Simulation summary

Pb2TlNbO6 (Amm2) / DFT (PBE) / average electron effective mass: 0.55 mₑ
BaSrZr2O6 (Amm2), -2.4% axial strain in the [001] direction / DFT-LDA / average electron effective mass: 0.46 mₑ
Cs2Pb2Cl3IBr2 (Pmm2) / DFT (PBE) / average electron effective mass: 0.24 mₑ
KCaCO3F (P-6m2) / revTPSS / average electron effective mass: 0.60 mₑ
GeSiO4 (F-43m) / DFT (r2SCAN) / average electron effective mass: 0.48 mₑ
demicheleite-(Br) (BiSBr) / r2SCAN+D3(BJ) / average electron effective mass: 0.42 mₑ
InGaN2 (Cm), +5.4% shear deformation between [100] and [010] / PBE+D3(BJ) / average electron effective mass: 0.05 mₑ
ZrGe5N8 (R-3m) / DFT (PBEsol) / average electron effective mass: 0.18 mₑ
Pb5SSe2Te2 (R3m), ε_biax = +2.4% in the (0001) plane, all other strains zero / LAK / average electron effective mass: 0.18 mₑ
YLuH6O6 (P-6) / DFT (PBEsol) / average electron effective mass: 0.51 mₑ
Ga5AlN6 (R3), +0.5% axial strain in the [0001] direction / DFT (r2SCAN) / average electron effective mass: 0.21 mₑ
SnSi2Ge3 (Cc), ε_biax = +1.5% in the (001) plane, all other strains zero / DFT (r2SCAN) / average electron effective mass: 0.13 mₑ